Simulation summary

GGA-PBEsol gives Al₃Cu₃Rh (R3m) an E_form of -0.24 eV atom⁻¹.
r²SCAN gives Sn₂CaBa₃O₉ (P-3m1) an E_form of -2.40 eV atom⁻¹.
LDA predicts that α-B₂O₃ (P3₁21) (starting from the P3121 structure) (remark: doubtful: it includes the strain energy of another functional's geometry) has an E_form of -2.74 eV atom⁻¹. As measured, it has a formation enthalpy of -1272.8 kJ/mol (α (hexagonal), single crystal).
r²SCAN gives GaNbTiC (Pm) an E_form of -0.76 eV atom⁻¹.
MACE-MPA-0 (machine-learned potential) predicts that AlCd₃Pt₄ (I4/mmm) has an E_form of -0.48 eV atom⁻¹.
PET-OMAD-S (machine-learned potential) gives Ag₃Pt₄ (R3) an E_form of 0.05 eV atom⁻¹.
r²SCAN predicts that Ru7Ag (Fmm2) (remark: doubtful: it includes the strain energy of another functional's geometry) has an E_form of 0.29 eV atom⁻¹.
MACE-MPA-0 (machine-learned potential) predicts that Al₂YLaO₆ (Imm2) has an E_form of -3.44 eV atom⁻¹.
r²SCAN predicts that FeTl₂Se₂ (Ibam) (remark: not the ground state) has an E_form of -0.41 eV atom⁻¹.
WC predicts that VTiMgO₄ (Cm) (remark: not the ground state; doubtful: it includes the strain energy of another functional's geometry) has an E_form of -2.80 eV atom⁻¹.
GGA-PBEsol gives LaCoGe (I41md) an E_form of -0.56 eV atom⁻¹.
LDA predicts that SnMgAg₂STe₃ (Cc) (remark: doubtful: it includes the strain energy of another functional's geometry) has an E_form of -0.30 eV atom⁻¹.
LDA predicts that Pd₂Se₃ (R-3m) (remark: doubtful: it includes the strain energy of another functional's geometry) has an E_form of -0.28 eV atom⁻¹.
SCAN gives MoW₅N₆ (P3m1) (remark: doubtful: it includes the strain energy of another functional's geometry) an E_form of -0.09 eV atom⁻¹.
rVV10 gives S7O6F30 (R-3) an E_form of -1.46 eV atom⁻¹.
MACE-MPA-0 (machine-learned potential) gives Ir₂MnV (P4/mmm) an E_form of -0.45 eV atom⁻¹.
MS1 predicts that HfBi₁₂O₂₀ (I23) (remark: doubtful: it includes the strain energy of another functional's geometry) has an E_form of -1.35 eV atom⁻¹.
LDA gives cubic inverse perovskite Sr₃SiO an E_form of -1.49 eV atom⁻¹.
MACE-MPA-0 (machine-learned potential) gives In₂Ir₂Ca (I4/mmm) (initial structure: Fmmm) an E_form of -0.29 eV atom⁻¹.
PBEsol+D3 gives InHO (P-1) (remark: doubtful: it includes the strain energy of another functional's geometry) an E_form of -0.77 eV atom⁻¹.
GGA-PBEsol gives ordered Cd₀.₅Mg₀.₅S (I-42d) an E_form of -1.02 eV atom⁻¹.
HSE gives TaMnCu6 (P4/mmm) (remark: doubtful: it includes the strain energy of another functional's geometry) an E_form of 0.20 eV atom⁻¹.
rVV10 predicts that Ta4NbSe10 (Cm) has an E_form of -0.75 eV atom⁻¹.
MACE-MPA-0 (machine-learned potential) predicts that V5CrRu4 (P4/mmm) has an E_form of -0.25 eV atom⁻¹.